Simulation summary

Experimentally, InGaP2 (phase not stated) has a band gap of 1.8 eV. With an optimally tuned hybrid with spin-orbit coupling, we obtain for chalcopyrite InGaP2 a calculated bandgap energy of 2.02 eV.
Calculations on BaSeO4 [#62] with HSE06 hybrid DFT yield a calculated min. direct gap of 6.23 eV.
Calculations on Ta2NiS4 [#164] with r²SCAN+rVV10 yield a crystallographic density Dx of 7.88 g/cm3, an energy above the convex hull of competing phases of 66 meV atom⁻¹, an E_coh of 5.89 eV atom⁻¹ and a total DOS at the Fermi energy of 0.18 per eV per atom.
Calculations on the Zn5Se4S(120) surface [#82] with r2SCAN meta-GGA yield an ionization potential (IP) of 6.02 eV.
With HSE06 hybrid DFT, we obtain for Cu2GaAlSe4 [#82] (temperature: 300) a component of the lattice thermal conductivity tensor along c at 300 K (DFT-HSE06, BTE) of 6.45 W m⁻¹ K⁻¹.
With r²SCAN+U, we obtain for MnPd3O6 [#10] a heat of formation of -0.97 eV atom⁻¹.
With r2SCAN meta-GGA, we obtain for the Fe8Ga2Si(20-1) surface [#12] an E_surf of 1.87 J/m2.
As measured, InP (F-43m) has a surface energy of 0.86 J/m² ((110) face, fracture surface energy). With r2SCAN meta-GGA, we obtain for the wurtzite InP(11-20) surface [#186] an E_surf of 0.64 J/m2.
With HSE06 hybrid DFT, we obtain for LaIrO3 [#62] a calculated bandgap energy of 2.30 eV.
With r2SCAN meta-GGA, we obtain for the Pb2B2O5(101) surface [#1] an E_surf of 0.60 J/m2.
Calculations on the (001) surface of Ca2BiF [P21/c] with r²SCAN+rVV10 yield an ionization potential (IP) of 3.51 eV.
With PBEsol, with independent particles, we obtain for Cs8NaAu6 [R-3] (gap: HSE06) a thickness for OD 3 at 193 nm of 134 nm, a film n at 193 nm of 1.16 and a thin-film extinction coefficient (k) at λ = 193 nm of 0.82.